First-principles data

Within DFT-r2SCAN, TlAg6Po4 in #139 is found to have a formation enthalpy of 0.0 eV atom⁻¹.
PtMgLiSb in #216 was studied in r²SCAN+rVV10, where its formation enthalpy equals -0.5 eV atom⁻¹.